First-principles data

We ran rev-vdW-DF2 on H adsorbed on the Ru(10-15) surface with 2.4 preadsorbed EtCp ligands per nm² (1.69 nm² surface supercell) and found that its shortest bond from adsorbate H to surface Ru is 1.88 Å.